Task: estimate the r²SCAN+rVV10//rev-vdW-DF2 result for Al(dmap)(CH3)2 adsorbed on Al/Cu-terminated θ-CuAl2(101) (dmap: 1-dimethylamino-2-propoxide) (remark: the same calculation in rev-vdW-DF2 missed its lab check on binding energies).
Answer: harmonic Gibbs free energy of adsorption at 10 Pa and 200 °C -0.26 eV, harmonic Gibbs free energy of adsorption at 10 Pa and 300 °C 0.02 eV and harmonic Gibbs free energy of adsorption at 10 Pa and 400 °C 0.29 eV

Task: estimate the RPBE//rev-vdW-DF2 result for Al(CH3)2Cl(ads) on NiAl(100) with Al termination (remark: the same calculation in rev-vdW-DF2 missed its lab check on binding energies).
Answer: harmonic Gibbs free energy of adsorption at 10 Pa and 200 °C 0.29 eV, harmonic Gibbs free energy of adsorption at 10 Pa and 300 °C 0.56 eV and harmonic Gibbs free energy of adsorption at 10 Pa and 400 °C 0.83 eV

Q: What does r²SCAN+rVV10//rev-vdW-DF2 give for Al(C2H5)F2 adsorbed on Al/Ru-terminated RuAl(110) (remark: the same calculation in rev-vdW-DF2 missed its lab check on binding energies; the slab's lower magnetic state isn't used)?
A: The harmonic Gibbs free energy of adsorption at 10 Pa and 200 °C is -0.78 eV, the harmonic Gibbs free energy of adsorption at 10 Pa and 300 °C is -0.50 eV and the harmonic Gibbs free energy of adsorption at 10 Pa and 400 °C is -0.21 eV.

Q: What does optB88-vdW//rev-vdW-DF2 give for Mo((CH3)3CN)2(N(CH3)2)2 adsorbed on Si-terminated Mo3Si(110) (remark: the same calculation in rev-vdW-DF2 missed its lab check on binding energies)?
A: The harmonic Gibbs free energy of adsorption at 10 Pa and 200 °C is -1.34 eV, the harmonic Gibbs free energy of adsorption at 10 Pa and 300 °C is -0.94 eV and the harmonic Gibbs free energy of adsorption at 10 Pa and 400 °C is -0.53 eV.

Q: What does r²SCAN+rVV10//rev-vdW-DF2 give for CH3CH2CH2N(CH3)CH3 adsorbed on Al-terminated Ni2Al3(10-11) (remark: the same calculation in rev-vdW-DF2 missed its lab check on binding energies)?
A: The harmonic Gibbs free energy of adsorption at 10 Pa and 200 °C is 0.14 eV, the harmonic Gibbs free energy of adsorption at 10 Pa and 300 °C is 0.41 eV and the harmonic Gibbs free energy of adsorption at 10 Pa and 400 °C is 0.68 eV.